Computed values

At the r2SCAN meta-GGA level, Ba3 O1 S2 (space group P-3m1) shows an average electron effective mass of 0.47 mₑ. At the DFT-LDA level, Bi2 S2 Se1 (space group Immm) (remark: doubtful) shows an average electron effective mass of 0.16 mₑ. According to HLE17, Ag1 Rb1 Se2 Zn1 (space group Cmme) has an average electron effective mass of 0.32 mₑ. At the r2SCAN meta-GGA level, As1 Cs1 Rb2 (space group Fm-3m) shows an average electron effective mass of 0.17 mₑ. According to mBJ, ordered Ga0.8Al0.2N (space group I-4) has an average electron effective mass of 0.26 mₑ. At the r2SCAN+D3(BJ) level, Cd2 I6 Li1 Na1 (space group Cm) shows an average electron effective mass of 0.33 mₑ. According to r2SCAN+SOC, Al2 As3 Ga2 Sb1 (space group Amm2) has an average electron effective mass of 0.16 mₑ. According to DFT (PBEsol), CsRbK2Cl4 (space group P2/m) has an average electron effective mass of 0.42 mₑ. At the DFT (PBEsol) level, Ga1 Ir1 S1 (space group Pmn2_1) shows an average electron effective mass of 0.54 mₑ. According to SCAN+rVV10, As1 Ga4 P1 Sb2 (space group I-4) has an average electron effective mass of 0.04 mₑ. At the HSE06 hybrid DFT level, Cs3 La1 S6 Y2 (space group Cm) (remark: doubtful) shows an average electron effective mass of 0.56 mₑ. According to BEEF-vdW, As1 S2 Sc3 Se4 (space group Cm) has an average electron effective mass of 0.88 mₑ.